Calculated properties

Task: estimate the rVV10 result for C2H8CdI2N4Te2 (P21/c).
Answer: conduction-band effective mass 0.93 m_0

Q: What does r2SCAN give for Fe3Pt2PdNi6 (Pmm2)?
A: The net magnetic moment μ is 1.3 Bohr magnetons per atom.

Q: What does PBEsol+DMFT give for MnAgF6 (R-3) (on the lattice of ReAgF6)?
A: The maximum PM-phase persistent d-shell moment is 3.058 Bohr magnetons and the largest equal-time local magnetic moment of any d shell is 3.220 Bohr magnetons.

Task: estimate the r2SCAN result for MgHf2Ni9 (P4/mmm) (+2.4% biaxial strain in the (001) plane, other dimensions held).
Answer: ⟨d_NN⟩ 2.602 Å, shortest Ni–neighbor distance in the first coordination shell 2.585 Å and distance from Ni to its farthest first-shell neighbor 2.657 Å

Q: What does PET-OMat-S (machine-learned potential) give for Sc3Pd (Cmcm)?
A: The softest optical mode frequency at q = 0 (negative if unstable) is 71.04 cm-1.

Task: estimate the r2SCAN result for Fe2Co3Ni4 (C2/m).
Answer: net magnetic moment μ 1.6 Bohr magnetons per atom

Q: What does sX-LDA give for C10H8Br2Cl2N2Pd (P-1) (remark: doubtful)?
A: The conduction-band effective mass is 5.37 m_0.

Q: What does SevenNet-0 (machine-learned potential) give for Co3PtCu (R3m)?
A: The E_f is 0.1 eV atom⁻¹.

Q: What does rMS-RPBEl give for Sc4Mn4PbSi3 (I4mm) (spins alternating (110) planes) (remark: doubtful: it includes the strain energy of another functional's geometry)?
A: The ΔE vs. FM start is 329.3 meV per Mn atom.

Q: What does PET-OMat-S (machine-learned potential) give for CuFe8Pt (Cmmm)?
A: The E_f is 0.0 eV atom⁻¹.

Task: estimate the SevenNet-l3i5 (machine-learned potential) result for Sb3Ga2N5 (I-4m2).
Answer: average volume per atom 16 A^3/atom

Task: estimate the r2SCAN result for InGa2Sb3As6 (P3m1).
Answer: density 4.984 g/cm3, ⟨d_NN⟩ 2.586 Å, lattice parameter a 4.025 Å, unit-cell parameter c 25.38 Å and average Sb-site bond length (4 nearest neighbors) 2.942 Å

Task: estimate the PBEsol result for Ge2STe (Pmc21) (remark: doubtful: the gap is so narrow that the bands may be inverted).
Answer: hole conductivity effective mass (directional harmonic mean) 0.189 m_0

Q: What does PBEsol give for Ag2FeCuP2O8 (P-4)?
A: The softest optical mode frequency at q = 0 (negative if unstable) is 37.65 cm-1.

Q: What does r2SCAN give for Mg5Zn2Se3Te4 (R3m)?
A: The average volume per atom is 29 A^3/atom.

Task: estimate the HSE06 result for ST12 Ge (+1% biaxial strain in the (001) plane, other dimensions held).
Answer: calculated band gap 0.9 eV

Q: What does TASK give for CaMg2P2 (I4/mmm)?
A: The calculated smallest direct gap is 2.094 eV.

Task: estimate the B3LYP result for BaAg2ZrTeS2Se (P1).
Answer: calculated smallest direct gap 2.634 eV

Q: What does r2SCAN give for HfRh5 (Cmmm)?
A: The distance from Hf to its farthest first-shell neighbor is 2.791 Å.

Q: What does r2SCAN give for Nb4GaC2P (P-6m2) (at 1.5 GPa)?
A: The average volume per atom is 14 A^3/atom.

Q: What does HSE06 give for InGaAlSb3 (P1) (P1 order) (remark: doubtful: it includes the strain energy of another functional's geometry)?
A: The total energy with respect to the I4mm-ordered phase is -0.819 meV/atom.

Task: estimate the PBEsol result for Np3Te4 (I-43d).
Answer: net magnetic moment μ 1.9 Bohr magnetons per atom

Task: estimate the rVV10 result for ErTeBr (Pmmn) (on the lattice of ErSeBr).
Answer: net magnetic moment μ 0.9 Bohr magnetons per atom

Q: What does DD-RSH-CAM give for C4Cl3CoO4Ge (R3) (at 0.5 GPa)?
A: The calculated smallest direct gap is 7.136 eV.